DFT results

CuPSe3 [P42/mnm] by r²SCAN → me* 2.30 m_0
Na3Fe2SbO6 [C2/m] by r²SCAN+U → B0 107 GPa
CuNiCo4Se8 [F-43m] by r²SCAN → number of electrons in occupied 4p states per Se atom 4.5, occupied Se 4p band center relative to the Fermi level -3.94 eV
V2Mn2Ga [Pm] by r²SCAN → distance between the nearest vanadium and manganese atoms 2.52 Å, closest V–V contact distance 2.55 Å, distance between the nearest vanadium and gallium atoms 2.59 Å, distance between the nearest manganese and gallium atoms 2.60 Å
NaVBr4 [P-1] by r²SCAN+U+rVV10 → atomic volume 27.5 Å^3/atom
ordered CaZn2In0.5Ga1.5 [P-4m2] by r²SCAN → ε″ (interband, 3 eV) 19, ε″ (interband, 5 eV) 5.1
Y3Rh7P2 [Cmmm] by r²SCAN → elastic stiffness constant C11 247 GPa, elastic stiffness constant C12 150 GPa, elastic stiffness constant C13 120 GPa, elastic stiffness constant C22 250 GPa, elastic stiffness constant C23 130 GPa, elastic stiffness constant C33 223 GPa
Ba6ZnIn [I4/mmm] by r²SCAN → density 4.06 g cm⁻³
PtB2S4O16 [P-1] by GW (G₀W₀@r²SCAN) → computed bandgap 6.02 eV
Ca2Pt4GaSn3 [P-4m2] by r²SCAN → R(450 nm) 46 %, R(550 nm) 63 %, R(633 nm) 64 %, R(650 nm) 66 %
Sc12Co5Sn [Immm] by r²SCAN → total spin magnetic moment with spin-orbit coupling 0.45 μB per formula unit
CuGaI2Br2 [P1] by r²SCAN+rVV10 shifted to the HSE06 gap → refractive index n at 29° from [100] (λ = 589 nm) 2.12, RI at 589 nm (vibration direction 9° from b) 2.15, refractive index at 589 nm at 60° to the c axis 2.22
Co2IrPd [P4/mmm] by r²SCAN → worst-axis resistivity scaling figure of merit ρ0 × λ 11.9 ×10⁻¹⁶ Ω m², degree of transport spin polarisation 33 %
Rb3ICl2 [P-3m1] by r²SCAN + spin-orbit coupling → valence-band spin splitting 0.00 meV, valence-band spin-splitting coefficient α 0.00 eV Å, energy separation of the spin-split conduction bands 0.00 meV, coefficient α of the linear-in-k spin splitting in the conduction band 0.00 eV Å
Sc4HfZr3 [C2/m] by r²SCAN → total spin magnetic moment with spin-orbit coupling 0.70 μB per formula unit
Hf3GeO8 [P-43m] by GW (G₀W₀@r²SCAN) → computed Eg^dir 6.61 eV, quasiparticle weight at the valence band maximum 0.78, Z factor at the conduction band edge 0.83, computed band gap including spin-orbit coupling 6.57 eV, computed minimum direct band gap with spin-orbit coupling 6.61 eV